Simulation summary

## Li4InF7 (space group F-43m, cubic)
r²SCAN results
calculated band gap: 6.6 eV